compound  case  method  remark  initial-state Ga 1s binding-energy shift (relative to its element's mean in the defect-free film) [eV]  initial-state Ga 1s binding-energy shift (relative to the same atom without the defect) [eV]
amorphous In-Ga-Zn-O (In:Ga:Zn = 2:1:3)  Ga atom (bonded to 4 O; 3.75 Å from the defect) at an O vacancy holding one H (charge -1; as H on metal; the missing O was bonded to 2 In and 2 Zn; nearest metals In at 1.4 Å, In at 2.3 Å, Zn at 2.4 Å, Zn at 3.1 Å and Zn at 3.1 Å)  r2SCAN meta-GGA  not checked against measurements; a learned potential made the glass; it may ionize in a larger cell; metals trap two of the electrons, and in HSE06 such forms are almost never as stable as charge +1; without the cell's charged background, about 0.2 eV higher per unit of positive charge; with the core hole its sign may differ  -0.25  -0.14
amorphous ternary oxide containing gallium and zinc in a mole ratio of 5 to 1  Ga atom (with a share of the trapped electrons; neighbours O at 1.90, 1.90 and 1.95 Å; nearest metal Ga at 2.56 Å; 1.46 Å from the defect) at an O vacancy with one H 2.9 Å away (charge -1; as H on metal; the missing O was bonded to 3 Ga; the metals nearest to the vacant site are Ga at 1.5 Å, Ga at 1.6 Å, Ga at 2.1 Å, Ga at 3.1 Å and Ga at 3.5 Å)  r2SCAN meta-GGA  not checked against measurements; a learned potential made the glass; metals trap two of the electrons; without the cell's charged background, about 0.2 eV higher per unit of positive charge; with the core hole its sign may differ  0.07  0.08
amorphous In-Ga-Zn-O (In:Ga:Zn = 3:2:1)  Ga atom (bonded to 5 O; to 4 O without the defect; 2.49 Å from the defect) at interstitial H (charge -1; as a hydroxyl; nearest metals Ga at 2.3 Å, In at 2.5 Å, Ga at 2.5 Å, In at 2.6 Å and In at 2.9 Å)  r2SCAN meta-GGA  not checked against measurements; a learned potential made the glass; metals trap two of the electrons, and in HSE06 such forms are almost never as stable as charge +1; includes a lasting rearrangement of the glass; without the cell's charged background, about 0.2 eV higher per unit of positive charge; with the core hole its sign may differ  -0.36  -0.18
amorphous In-Ga-Zn-O (In:Ga:Zn = 1:3:6)  Ga atom (bonded to 4 O; 2.43 Å from the defect) at interstitial H (charge +1; as a hydroxyl; nearest metals Zn at 2.2 Å, Zn at 2.4 Å, Ga at 2.4 Å, In at 2.7 Å and Zn at 2.8 Å)  r2SCAN meta-GGA  not checked against measurements; a learned potential made the glass; without the cell's charged background, about 0.2 eV higher per unit of positive charge; with the core hole its sign may differ  -0.14  0.06